Calculated properties

Q: What does r²SCAN give for ScNiPtAl [F-43m]?
A: The 3d-projected local density of states at the Fermi level per eV per scandium atom is 0.32, the 3d-projected local density of states at the Fermi level per eV per nickel atom is 0.43, the 5d-projected local density of states at the Fermi level per eV per platinum atom is 0.20 and the 3p-projected local density of states at the Fermi level per eV per aluminum atom is 0.24.

Task: estimate the r²SCAN+U result for Mn6O7F5 [Amm2].
Answer: magnetic moment 0.06 μB/atom

Task: estimate the r²SCAN result for Ti6Fe5Rh [Cmmm].
Answer: Rh local moment 0.13 μB

Q: What does r²SCAN give for MgCoIn4 [Pmma]?
A: The size of the Co NMR quadrupolar coupling CQ is 5.88 MHz and the Co NQR frequency ν_NQR (highest line) is 1.23 MHz.

Task: estimate the r²SCAN+rVV10 shifted to the HSE06 gap result for SiH [P-3m1].
Answer: direct absorption edge (α = 1 μm⁻¹) 2.92 eV, theoretical energy difference ΔE (absorption onset minus band gap) 0.18 eV, direct absorption edge (α = 10 μm⁻¹) 3.29 eV, direct absorption coefficient at 589 nm 0.00 per μm and ideal solar cell efficiency for a 0.5 μm thick absorber with direct absorption only 5.1 %

Task: estimate the r²SCAN result for Zn4Ga4Al [I4/mmm].
Answer: bandwidth of hyperbolic dispersion 0.00 eV and mean imaginary part of the interband dielectric function from 800 to 2500 nm 71

Q: What does r²SCAN give for YPt2Al4 [Pnma]?
A: The heat of formation is -1.04 eV/atom.

Q: What does r²SCAN give for LaAgIn [Imm2]?
A: The bare plasma frequency ωpl is 2.33 eV, the r.m.s. Fermi speed is 3.28 ×10⁵ m/s, the ρ0 × λ is 33.4 ×10⁻¹⁶ Ω m², the minimum plasma frequency is 2.14 eV, the highest plasma frequency ωp in any direction is 2.57 eV and the ρ × λ (best axis) is 27.2 ×10⁻¹⁶ Ω m².

Task: estimate the r²SCAN result for TiCuZnIn [Pmmm].
Answer: average volume per atom 16.0 Å^3/atom

Q: What does r²SCAN+rVV10 give for RaPb2O2Te [P21/m]?
A: The Vzz(Te) is -17.8 ×10²¹ V/m² and the electric field gradient asymmetry η at the tellurium nucleus is 0.35.

Task: estimate the r²SCAN+rVV10 result for RbAgAuBr6 [P1].
Answer: average volume per atom 33.2 Å^3/atom

Task: estimate the r²SCAN+rVV10 result for Pb2SnSe3 [Immm].
Answer: heat of formation -0.59 eV/atom

Task: estimate the r²SCAN result for AgAu8Zn2 [C2/m].
Answer: elastic shear modulus 21.9 GPa, Young's modulus 62.5 GPa, Poisson's ratio σ 0.42, density 16.2 g/cm³, bulk modulus under hydrostatic loading 138 GPa and elastic anisotropy index Aᵁ 1.3

Q: What does r²SCAN shifted to the HSE06 gap give for KBi3O4Br2 [Amm2]?
A: The refractive index in the long-wavelength limit is 2.18, the optical permittivity ε_opt is 4.77, the refractive index at 589 nm is 2.27, the Δn(λ → ∞) is 0.142, the birefringence Δn at 589 nm is 0.163 and the Vd is 19.

Task: estimate the HSE result for Rb2TcI5Br [I4mm].
Answer: theoretical Eg 1.79 eV

Q: What does r²SCAN give for TiAg4 [I4/m]?
A: The dNN(Ag–Ag) is 2.85 Å and the NN Ti–Ag separation is 2.87 Å.

Q: What does r²SCAN give for ScCdSn [Cmmm]?
A: The heat of formation is -0.44 eV/atom.

Task: estimate the r²SCAN+rVV10 result for C5H11GdO8 [P21/m].
Answer: net magnetization 0.35 T

Q: What does r²SCAN give for Sc3Ni2Si4 [Pnma]?
A: The elastic constant C44 is 99.1 GPa, the elastic constant C55 is 81.5 GPa and the elastic constant C66 is 83.7 GPa.

Task: estimate the r²SCAN result for Fe2As [F-43m].
Answer: largest on-site spin moment (sphere-integrated) 2.81 μB
Experiment gives Fe2As (P4/nmm) an ordered moment of 2.05 μB (for Fe, 290 K, Fe II site).

Task: estimate the r²SCAN result for ZrMnRh4Zn2 [P4/mmm].
Answer: B0 187 GPa

Q: What does r²SCAN+rVV10 give for Y6Bi3Sb2Se [C2/m]?
A: The Vzz(Sb) is 1.66 ×10²¹ V/m², the electric field gradient asymmetry η at the antimony nucleus is 0.69, the size of the Sb NMR quadrupolar coupling CQ is 21.8 MHz, the Sb NQR frequency ν_NQR (highest line) is 6.07 MHz, the Vzz(Se) is 2.67 ×10²¹ V/m² and the electric field gradient asymmetry η at the selenium nucleus is 0.44.

Q: What does r²SCAN give for Sr3Pd20Si6 [Fm-3m]?
A: The Vzz(Si) is 1.56 ×10²¹ V/m² and the electric field gradient asymmetry η at the silicon nucleus is 0.00.

Q: What does r²SCAN+U give for CoCO3 [R-3c]?
A: The mean local plus induced spin moment per Co atom is 3 μB.

Task: estimate the r²SCAN result for Sm2Mn3Sb4S12 [P-1].
Answer: electron DOS effective mass 0.86 m₀, effective DOS Nc (T = 300 K) 2e+19 per cm³, ΔE to next CB (same spin) 0.07 eV, hole effective mass mh* 2.1 m₀, effective hole mass for density of states calculations 2.5 m₀ and effective density of states at the valence band edge at 300 K 1e+20 per cm³

Q: What does r²SCAN give for CaAl2P2 [P63/mmc]?
A: The size of the Al NMR quadrupolar coupling CQ is 9.78 MHz, the Al NQR frequency ν_NQR (highest line) is 2.93 MHz, the Vzz(P) is -1.97 ×10²¹ V/m² and the electric field gradient asymmetry η at the phosphorus nucleus is 0.00.

Task: estimate the r²SCAN result for BiCu6Se6 [Pnma].
Answer: 6s-projected local density of states at the Fermi level per eV per bismuth atom 0.013, 6p-projected local density of states at the Fermi level per eV per bismuth atom 0.060, 3d-projected local density of states at the Fermi level per eV per copper atom 0.26 and 4p-projected local density of states at the Fermi level per eV per selenium atom 0.32

Q: What does r²SCAN give for tetragonal tungsten bronze Ba3TiTa4O15 [P4/mbm]?
A: The energy spacing of the two uppermost valence bands is 0.00 eV.

Q: What does r²SCAN+rVV10 give for Cs2MgCd2Te4 [C2/m]?
A: The electron DOS effective mass is 1.2 m₀, the effective DOS Nc (T = 300 K) is 3.3e+19 per cm³, the CB1–CB2 separation is 0.16 eV, the hole effective mass mh* is 0.96 m₀, the effective hole mass for density of states calculations is 2.5 m₀ and the effective density of states at the valence band edge at 300 K is 9.8e+19 per cm³.

Task: estimate the r²SCAN result for Sr8Sn2Ge [C2/m].
Answer: average Bader volume per Sr atom 29.5 Å3, average Bader volume per Sn atom 67.6 Å3 and average Bader volume per Ge atom 64.0 Å3

Q: What does r²SCAN shifted to the HSE06 gap give for 24R-ZnS?
A: The direct absorption edge (α = 1 μm⁻¹) is 3.42 eV, the theoretical energy difference ΔE (absorption onset minus band gap) is 0.03 eV, the direct absorption edge (α = 10 μm⁻¹) is 4.61 eV, the direct absorption coefficient at 589 nm is 0.00 per μm and the ideal solar cell efficiency for a 0.5 μm thick absorber with direct absorption only is 1.6 %.

Task: estimate the r²SCAN result for triple perovskite LiBa3Os2O9.
Answer: absolute value of the spin moment μS at the Os site (SOC included) 0.61 μB and total spin magnetic moment with spin-orbit coupling 2.98 μB per formula unit